Calculated properties

compound  case  method  remark  result
α-quartz SiO2(10-10) with 7.6 vicinal silanols per nm²  etch step (*O)3Si(OH) + H2O(g) + H2O(g) → (*O)2Si(OH)2 + *OH + H2O(g) (H2O breaking the Si-O back bond, with a second H2O as the proton's relay), 1.31 nm² cell  transition-state theory on RPBE//r²SCAN+rVV10  r2SCAN+rVV10 missed its lab check on barriers; a lower path may exist; the products lie above the transition state  decadic logarithm of the barrier-crossing rate constant in s⁻¹ from the adsorbed state at 25 °C -38.1; decadic logarithm of the barrier-crossing rate constant in s⁻¹ from the adsorbed state at 250 °C -16.4; decadic logarithm of the barrier-crossing rate constant in s⁻¹ from the adsorbed state at 600 °C -4.9
β-Si₃N₄(0001) surface with 6.0 OH groups and 6.0 NH groups per nm²  etch step (*N)2SiF2 + HF(g) + NH3(g) → (*N)SiF3 + *NH + NH3(g) (HF breaking the Si-N back bond, with NH3 as the proton's relay; once the site has reacted with 1 HF; the site also has a dative bond to *NH2), 1.50 nm² surface cell  transition-state theory on HSE06-D3(BJ)//r²SCAN+rVV10  r2SCAN+rVV10 missed its lab check on barriers; a higher saddle may lie on the way; a lower path may exist; a proton is already shared or passed in the adsorbed state; the saddle covers only a later part of the step; the surface is metastable, as it has a lower form  decadic logarithm of the barrier-crossing rate constant in s⁻¹ from the adsorbed state at 25 °C -17.8
H-terminated Ge(111) (one H per surface Ge atom)  etch step (*Ge)3Ge(OH) + H2O(g) + H2O(g) → (*Ge)2Ge(OH)2 + *GeH + H2O(g) (H2O breaking the Ge-Ge back bond, with a second H2O as the proton's relay), 1.25 nm² surface cell  transition-state theory on r²SCAN+rVV10  this method missed its lab check on barriers  decadic logarithm of the barrier-crossing rate constant in s⁻¹ from the adsorbed state at 25 °C -30.0; decadic logarithm of the barrier-crossing rate constant in s⁻¹ from the adsorbed state at 250 °C -12.4; decadic logarithm of the barrier-crossing rate constant in s⁻¹ from the adsorbed state at 600 °C -3.0
Si(100)-(2×1) with one Si–OH and one Si–H on every dimer (same-side OH ordering along the row)  reaction O-H* + O-InMe2* → (O)2InMe* + CH4 (later ligand exchange; following O-H* + InMe3 → O-InMe2* + CH4; the grafted In is bonded to one O and one OH of the surface), 1.18 nm² supercell  transition-state theory on RPBE//r²SCAN+rVV10  r2SCAN+rVV10 missed its lab check on barriers  barrier-crossing rate constant at 100 °C expressed as log10(k/s⁻¹) -1.4; barrier-crossing rate constant at 200 °C expressed as log10(k/s⁻¹) 1.5; barrier-crossing rate constant at 300 °C expressed as log10(k/s⁻¹) 3.5; barrier-crossing rate constant at 400 °C expressed as log10(k/s⁻¹) 4.8